Calculated properties

compound; case; functional; remark; result
bismuth in place of an tungsten atom in amorphous W₄N; average over sites; PBEsol on r2SCAN geometries; "not checked against measurements; a learned potential made the glass"; substitution energy relative to bulk Bi and bulk W 2.46 eV
lithium in place of an copper atom in amorphous Cu₅₀Ta₅₀; average over sites; DFT-r2SCAN; "not checked against measurements; a learned potential made the glass; only 2 sites gave a value"; substitution energy relative to bulk Li and bulk Cu 0.67 eV
Sb in place of one Ti atom 3.8 Å below the Si/Ti-terminated Ti5Si3(0001) surface; -; BEEF-vdW on rescaled rev-vdW-DF2 geometries; the same calculation in rev-vdW-DF2 missed its lab check on pure metals; formation energy of substitutional Sb at the Ti site relative to SbH₃(g) − 3/2 H₂(g) and Ti(s) 1.90 eV
Sb-substituted Mo(111) (one host atom replaced in the top layer); -; rev-vdW-DF2; this method missed its lab check on pure metals; "formation energy of substitutional Sb at the Mo site relative to SbH₃(g) − 3/2 H₂(g) and Mo(s) -3.70 eV; solute segregation energy (zero at the corresponding site 5.2 Å deep, negative where this site is more stable) -3.39 eV"
substitutional Ir at the Co site 2.1 Å below the Al/Co-terminated CoAl(110) surface; -; RPBE on rescaled rev-vdW-DF2 geometries; the same calculation in rev-vdW-DF2 missed its lab check on pure metals; "substitution energy ΔE_sub (Ir source: solid Ir, Co sink: bulk ferromagnetic Co) -0.67 eV; solute segregation energy (zero at the corresponding site 4.1 Å deep, negative where this site is more stable) 0.00 eV"
substitutional Ag on one Sc site 2.6 Å below the Sc-terminated ScSi(010) surface; unit-cell axes c < a < b; BEEF-vdW on rescaled rev-vdW-DF2 geometries; the same calculation in rev-vdW-DF2 missed its lab check on pure metals; "E_f(Ag_Sc) with respect to solid Ag and Sc 2.53 eV; solute segregation energy (zero at the corresponding site 4.8 Å deep, negative where this site is more stable) 0.00 eV"
Na on Zr's site in amorphous Zr41Si11N48; mean over sites; DFT-r2SCAN; "not checked against measurements; a learned potential made the glass"; substitution energy relative to bulk Na and bulk Zr 2.55 eV
H_Rh in Rh(100) (site depth 3.7 Å); side-of-vacancy site for H, vacancy formation energy included; rev-vdW-DF2; this method missed its lab check on pure metals; E_f(H_Rh) with μ_H = ½ E(H₂, g) and μ_Rh from bulk Rh 1.87 eV
sodium in place of an tungsten atom in amorphous W₅₀Si₂₀N₃₀; average over sites; PBEsol on r2SCAN geometries; "not checked against measurements; a learned potential made the glass"; substitution energy relative to bulk Na and bulk W 1.74 eV
substitutional Sc on one Si site 0.4 Å below the Si-terminated ZrSi₂(021) surface; unit-cell axes c < a < b; RPBE on rescaled rev-vdW-DF2 geometries; "the same calculation in rev-vdW-DF2 missed its lab check on pure metals; run without spin, though it may be magnetic"; "E_f(Sc_Si) with respect to solid Sc and Si 0.48 eV; solute segregation energy (zero at the corresponding site 5.3 Å deep, negative where this site is more stable) -1.04 eV"
substitutional Br at the Si site 3.4 Å below the Si/Ti-terminated TiSi(210) surface; lattice parameters b < c < a; BEEF-vdW on rescaled rev-vdW-DF2 geometries; the same calculation in rev-vdW-DF2 missed its lab check on pure metals; "E_sub (Br from HBr(g) − ½H₂(g), Si to Si(s)) 3.25 eV; solute segregation energy (zero at the corresponding site 5.0 Å deep, negative where this site is more stable) -0.15 eV"
substitutional Pd on one Al site 1.1 Å below the Al-terminated Al₃Ta(110) surface; -; r2SCAN+rVV10 on rescaled rev-vdW-DF2 geometries; the same calculation in rev-vdW-DF2 missed its lab check on pure metals; "E_f(Pd_Al) with respect to solid Pd and Al 0.02 eV; solute segregation energy (zero at the corresponding site 4.0 Å deep, negative where this site is more stable) -0.55 eV"
Sc in place of one Cu atom in the top plane of the Cu(111) surface; -; rev-vdW-DF2; this method missed its lab check on pure metals; "E_f(Sc_Cu) with respect to solid Sc and Cu -0.68 eV; solute segregation energy (zero at the corresponding site 4.1 Å deep, negative where this site is more stable) -0.46 eV"
substitutional Zn on the Ta site 0.6 Å below the N-terminated ε-TaN(10-11) surface; -; BEEF-vdW on rescaled rev-vdW-DF2 geometries; the same calculation in rev-vdW-DF2 missed its lab check on pure metals; "E_f(Zn_Ta) with respect to solid Zn and Ta 1.51 eV; solute segregation energy (zero at the corresponding site 3.7 Å deep, negative where this site is more stable) -2.19 eV"
Si/Ti-terminated (131) surface of C54-type TiSi₂ containing one Pd-on-Ti point defect 4.6 Å deep; shortest axis a, longest axis c; rev-vdW-DF2; this method missed its lab check on pure metals; E_f(Pd_Ti) with respect to solid Pd and Ti 1.21 eV
zinc in place of an ruthenium atom in amorphous Ru₇₂B₂₈; average over sites; RPBE on r2SCAN geometries; "not checked against measurements; a learned potential made the glass"; substitution energy relative to bulk Zn and bulk Ru 0.05 eV
niobium in place of an ruthenium atom in amorphous Ru₅₀Ti₅₀; average over sites; DFT-r2SCAN; "not checked against measurements; a learned potential made the glass"; substitution energy relative to bulk Nb and bulk Ru 0.76 eV
Rh-substituted Pt(111) (one host atom replaced in the top layer); -; RPBE on rescaled rev-vdW-DF2 geometries; the same calculation in rev-vdW-DF2 missed its lab check on pure metals; "E_f(Rh_Pt) with respect to solid Rh and Pt 0.32 eV; solute segregation energy (zero at the corresponding site 4.6 Å deep, negative where this site is more stable) 0.38 eV"
Ti on Hf's site in amorphous Hf41Si11N48; mean over sites; RPBE on r2SCAN geometries; "not checked against measurements; a learned potential made the glass"; substitution energy relative to bulk Ti and bulk Hf 0.38 eV
K on Ti's site in amorphous TiN; mean over sites; RPBE on r2SCAN geometries; "not checked against measurements; a learned potential made the glass"; substitution energy relative to bulk K and bulk Ti 4.08 eV
Nb substituting for one Al atom in the top layer of Al/Ni-terminated NiAl(110); -; BEEF-vdW on rescaled rev-vdW-DF2 geometries; the same calculation in rev-vdW-DF2 missed its lab check on pure metals; "E_f(Nb_Al) with respect to solid Nb and Al 1.43 eV; solute segregation energy (zero at the corresponding site 4.2 Å deep, negative where this site is more stable) -0.11 eV"
yttrium in place of an titanium atom in amorphous Ti₄₇N₃₃O₂₀; average over sites; PBEsol on r2SCAN geometries; "not checked against measurements; a learned potential made the glass"; substitution energy relative to bulk Y and bulk Ti 0.72 eV
zinc in place of an zirconium atom in amorphous ZrB₂; average over sites; DFT-r2SCAN; "not checked against measurements; a learned potential made the glass"; substitution energy relative to bulk Zn and bulk Zr 2.64 eV
Sc_Nb in Nb(110) (site depth 2.2 Å); -; RPBE on rescaled rev-vdW-DF2 geometries; the same calculation in rev-vdW-DF2 missed its lab check on pure metals; "E_f(Sc_Nb) with respect to solid Sc and Nb 0.72 eV; solute segregation energy (zero at the corresponding site 4.6 Å deep, negative where this site is more stable) 0.06 eV"